Computed values

Task: estimate the r²SCAN molecular dynamics result for the Si recoil in Si$_{2}$N$_{2}$O (sinoite structure, axes c < b < a, bonded to 3 N and 1 O, 200-atom cell at 0 K, kicked along [-0.32 1 -0.84], 36° from pointing at a bonded neighbour, on a line that passes 1.0 Å from the O atom 3.6 Å ahead, one trajectory after a recoil of 61.6 eV).
Answer: distance between the recoiling atom and its original site 36.97 fs into the recoil 4.15 angstrom, distance between the recoiling atom and its original site 54.35 fs into the recoil 4.71 angstrom, distance between the recoiling atom and its original site 81.57 fs into the recoil 4.70 angstrom, distance between the recoiling atom and its original site 122.37 fs into the recoil 4.48 angstrom, distance between the recoiling atom and its original site 183.96 fs into the recoil 5.04 angstrom and distance between the recoiling atom and its original site 275.04 fs into the recoil 4.31 angstrom

Task: estimate the r²SCAN molecular dynamics result for the Hf recoil in HfO$_{2}$ (monoclinic baddeleyite structure, axes a < b < c, β = 99°, bonded to 7 O, 192-atom cell at 0 K, kicked along [-0.66 0.46 -1], 10° from pointing at a bonded neighbour, on a line that passes 0.4 Å from the O atom 2.2 Å ahead, one trajectory after a recoil of 61.6 eV).
Answer: distance between the recoiling atom and its original site 93.93 fs into the recoil 4.07 angstrom, distance between the recoiling atom and its original site 138.92 fs into the recoil 4.42 angstrom, distance between the recoiling atom and its original site 207.36 fs into the recoil 4.09 angstrom, distance between the recoiling atom and its original site 309.34 fs into the recoil 3.79 angstrom, distance between the recoiling atom and its original site 463.69 fs into the recoil 3.49 angstrom and distance between the recoiling atom and its original site 694.69 fs into the recoil 4.35 angstrom

Q: What does r²SCAN molecular dynamics give for the Se recoil in WSe$_{2}$ (2H polytype, bonded to 3 W, 150-atom cell at 0 K, at r2SCAN+rVV10's lattice, kicked along [0.8 -1 0.2 -0.14], 60° from pointing at a bonded neighbour, on a line that passes 1.5 Å from the Se atom 3.0 Å ahead, one trajectory after a recoil of 15.7 eV) (remark: may be off, as a trajectory didn't conserve energy well)?
A: The distance between the recoiling atom and its original site 62.92 fs into the recoil is 2.80 angstrom, the distance between the recoiling atom and its original site 91.9 fs into the recoil is 3.55 angstrom, the distance between the recoiling atom and its original site 141.38 fs into the recoil is 3.90 angstrom, the distance between the recoiling atom and its original site 209.96 fs into the recoil is 3.69 angstrom, the distance between the recoiling atom and its original site 314.96 fs into the recoil is 3.49 angstrom and the distance between the recoiling atom and its original site 464.96 fs into the recoil is 3.72 angstrom.

Q: What does r²SCAN molecular dynamics give for the Ga recoil in GaSb in F$\bar{4}$3m (bonded to 4 Sb, 144-atom cell at 0 K, kicked along [-1 1 0.2], 43° from pointing at a bonded neighbour, on a line that passes 0.6 Å from the Ga atom 4.3 Å ahead, one trajectory after a recoil of 7.57 eV)?
A: The distance between the recoiling atom and its original site 650.42 fs into the recoil is 5.42 angstrom.